[RPBE on rescaled r2SCAN geometries] ruthenium aluminide (space group Pm-3m, #221), unsupported (110) film with a thickness of 1.05 nm, made, 5 layers of atoms, upper face decorated with ordered chlorine adatoms at an areal density of 7.9 nm⁻² (remark: functionals differ widely on its moments): maximum atomic magnetic moment = 0.00 Bohr magnetons
[DFT-PBEsol] cobalt (space group Fm-3m, #225), unsupported (111) film with a thickness of 1 nm, made, 5-layer slab (remark: a lower magnetic state may have been missed): maximum atomic magnetic moment = 1.70 Bohr magnetons, minimum local magnetic moment (negative if antiparallel to the largest) = 1.59 Bohr magnetons, signed sum of atomic magnetic moments in the 5-atom cell = 8.25 Bohr magnetons
[RPBE on rescaled r2SCAN geometries] rhodium (space group Fm-3m, #225), unsupported (110) film with a thickness of 1.35 nm, made, 10-layer slab (remark: functionals differ widely on its moments): maximum atomic magnetic moment = 0.00 Bohr magnetons
[PBEsol on rescaled r2SCAN geometries] ruthenium (space group P63/mmc, #194), freestanding [10-10]-oriented nanowire, 0.47 nm in diameter,, 6 atoms per unit cell: maximum atomic magnetic moment = 0.69 Bohr magnetons, minimum local magnetic moment (negative if antiparallel to the largest) = 0.05 Bohr magnetons, signed sum of atomic magnetic moments in the 6-atom cell = 2.86 Bohr magnetons
[DFT-r2SCAN] iridium (space group Fm-3m, #225), freestanding [111]-oriented nanowire, 0.57 nm in diameter,, 12 atoms per unit cell (remark: magnetic here, unlike the bulk, perhaps spuriously; functionals differ widely on its moments): maximum atomic magnetic moment = 0.53 Bohr magnetons, minimum local magnetic moment (negative if antiparallel to the largest) = -0.53 Bohr magnetons, signed sum of atomic magnetic moments in the 12-atom cell = 1.00 Bohr magnetons
[DFT-r2SCAN] titanium disilicide (space group Fddd, #70), unsupported (001) film with a thickness of 1.07 nm, made, a < b < c setting, 5 atomic planes (remark: magnetic here, unlike the bulk, perhaps spuriously; functionals differ widely on its moments): maximum atomic magnetic moment = 0.32 Bohr magnetons, minimum local magnetic moment (negative if antiparallel to the largest) = -0.06 Bohr magnetons, signed sum of atomic magnetic moments in the 15-atom cell = 0.56 Bohr magnetons
[DFT-r2SCAN] molybdenum phosphide (space group P-6m2, #187), freestanding [2-1-10]-oriented nanowire, 0.83 nm in diameter,, 12-atom Mo6P6 repeat unit (remark: magnetic here, unlike the bulk, perhaps spuriously; functionals differ widely on its moments): maximum atomic magnetic moment = 0.89 Bohr magnetons, minimum local magnetic moment (negative if antiparallel to the largest) = -0.09 Bohr magnetons, signed sum of atomic magnetic moments in the 12-atom cell = 0.67 Bohr magnetons
[DFT-r2SCAN] silicon (space group Fd-3m, #227), brittle cleavage parallel to the (100) crystallographic plane, interlayer spacing 1.36 Å at the cleavage plane: max. atomic magnetic moment (rigid cleavage, fully separated) = 0.08 Bohr magnetons
[PBEsol on rescaled r2SCAN geometries] dinickel silicide (space group Pnma, #62), freestanding [001]-oriented nanowire, 0.48 nm in diameter,, 12-atom Ni8Si4 repeat unit (remark: functionals differ widely on its moments; its moments gain little, and may vanish with more k-points): maximum atomic magnetic moment = 0.00 Bohr magnetons